{"compound": "cubic Cu (copper)", "space_group": "Fm-3m", "system": "atomic Se_ads on the (111) face, non-reconstructed (332) vicinal, 11.7 Å terraces separated by close-packed type-B steps with triangular microfacets, Se atoms 7.6 Å apart along the step, each binding 2 step-edge, 1 step-bottom and 2 terrace Cu", "method": "r2SCAN+rVV10 on rescaled PBEsol geometries", "remark": "not checked against measurements", "relative energy ΔE with respect to the most favorable terrace site [eV]": -0.36}
{"compound": "cubic Ag (silver)", "space_group": "Fm-3m", "system": "atomic S_ads on the (111) face, surface: vicinal (557) (no reconstruction), step: type A (close-packed, square microfacet), terrace width: 14.1 Å, coverage: 1 S per 8.6 Å of step, site: terrace-center hcp, coordination: 3 terrace Ag", "method": "RPBE on rescaled PBEsol geometries", "remark": "not checked against measurements; sensitive to the k-mesh", "relative energy ΔE with respect to the most favorable terrace site [eV]": 0.13}
{"compound": "hexagonal Ru (ruthenium)", "space_group": "P6_3/mmc", "system": "atomic H_ads on the (0001) face, unreconstructed, with the A step (close-packed, with a square microfacet), on the vicinal (01-19) surface with terraces 10.5 Å wide on average, between A and B steps in turn, one H per 8.1 Å of step, with H at the step, in an fcc hollow, bonded to 1 Ru of the step's foot and 2 Ru of the terrace", "method": "r2SCAN+rVV10 on rescaled PBEsol geometries", "remark": "not checked against measurements", "relative energy ΔE with respect to the most favorable terrace site [eV]": 0.05}
{"compound": "Mo", "space_group": "Im-3m", "system": "adsorbed atomic N on the (110) surface, unreconstructed, with the step along [1-11], on the vicinal (5 4 -1) surface with terraces 11.5 Å wide, one N per 8.1 Å of step, with N at the step, bonded to 2 Mo of the step's edge and 1 Mo of the terrace", "method": "PBEsol", "remark": "not checked against measurements", "relative energy ΔE with respect to the most favorable terrace site [eV]": 0.12}